A (010) film of LiFePb2O6 (about 8 Å thick (on the ordered crystal's own axes), with Sn for the outermost Pb) was studied in HSE06, where its largest atomic spin magnetic moment equals 4.076 Bohr magnetons.
rhombohedral Sc7NiI12 (space group R-3, No. 148) was studied in optPBE-vdW, where its largest atomic spin magnetic moment equals 0.466 Bohr magnetons.
Within HSE06, EuHfS3 (space group Pnma) is found to have a largest atomic spin magnetic moment of 6.878 Bohr magnetons.
Within optB86b-vdW+U, cubic Tl2VCl6 (space group Fm-3m, No. 225) is found to have a largest atomic spin magnetic moment of 1.313 Bohr magnetons.
Within HSE06, Ag2NiCr2Se6 (space group C2/m) is found to have a largest atomic spin magnetic moment of 3.111 Bohr magnetons.
The (010) surface of orthorhombic In2CrTeO8 (space group Cmmm, No. 65) (3.4 Å film) was studied in HSE06, where its largest atomic spin magnetic moment equals 1.913 Bohr magnetons.
The (11-20) surface of trigonal Co3PtNi2 (space group P3m1, No. 156) (5.1 Å film) was studied in HSEsol, where its largest atomic spin magnetic moment equals 2.333 Bohr magnetons.
Within r²SCAN, a neutral K vacancy (14-fold site) in K2Li2SSe (space group P4mm) (24-atom cell) is found to have a largest atomic spin magnetic moment of 0.128 Bohr magnetons.
Within HSE12, the (100) surface of tetragonal Mg3MnO4 (space group I4/mmm, No. 139) (6.4 Å film) (remark: not the ground state) is found to have a largest atomic spin magnetic moment of 4.397 Bohr magnetons.
Within HSE12, Gd incorporated on the Ca sublattice in tetragonal Ca2Ru2O7 (space group I41/amd, No. 141) (1 in 8) is found to have a largest atomic spin magnetic moment of 6.904 Bohr magnetons.
Within r2SCAN+rVV10, the (10-10) surface of trigonal KFeMo2O8 (space group P-3m1, No. 164) (14.8 Å film) is found to have a largest atomic spin magnetic moment of 4.084 Bohr magnetons.
Within r²SCAN, tetragonal Sc2FeS4 (space group I41/amd, No. 141) is found to have a largest atomic spin magnetic moment of 3.443 Bohr magnetons.